First-principles data

| Crystal | Space group | Case | Method | Remark | Result | experimental value |
|---|---|---|---|---|---|---|
| ScAsSe3 | P2_1/m | - | DFT-r2SCAN | - | heat of formation -1.00 eV atom⁻¹ | - |
| ScPt2Al3 | P6/mmm | - | DFT-r2SCAN | - | lowest zone-center optical phonon frequency (negative if imaginary) 11.74 cm^-1 | - |
| Ca2OsO6 | P-3 | - | SevenNet-l3i5+D3(BJ) (machine-learned potential) | - | G_VRH 23.94 GPa; Hill Young's modulus EH 64.85 GPa; elastic constant C11 149.5 GPa; elastic constant C12 66.14 GPa; elastic constant C13 38.95 GPa; elastic constant C33 102.5 GPa | - |
| CaWSeO3 | P1 | - | DFT-PBEsol | - | εs 18.7 | - |
| Mg4Pt3AuGa2 | C2 | +1% biaxial strain in the (001) plane | DFT-r2SCAN | without LO-TO splitting | top zone-centre optical mode 283 cm^-1 | - |
| stannic oxide | I-4 | - | PBEsol+D3(BJ) | doubtful: it includes the strain energy of another functional's geometry | heat of formation -1.32 eV atom⁻¹ | SnO2 (cassiterite, P42/mnm): formation enthalpy -581 kJ/mol (298 K) |
| Re9CN2 | P-62m | - | DFT-PBEsol | - | volume 12.1 Å^3/atom | - |
| Pt2Au | P-3m1 | - | DFT-PBEsol | - | resistivity–mean free path product in the basal plane 4.950 10⁻¹⁶ Ω m²; c-axis resistivity–mean free path product 7.946 10⁻¹⁶ Ω m² | - |
| BaSrMgAs2 | Cmc2_1 | - | SG4 | doubtful | εs 16.8 | - |
| CaZnSn | P6_3mc | at 1 GPa | DFT-r2SCAN | - | average DOS within approximately ±0.2 eV of the Fermi level 0.085 states/eV per atom | - |
| Pb4HgSSe4 | R3m | - | r²SCAN+SOC | - | heat of formation -0.36 eV atom⁻¹ | - |
| KInC2O6 | R-3 | +1.6% biaxial strain in the (0001) plane | DFT-PBEsol | - | volume 13.3 Å^3/atom | - |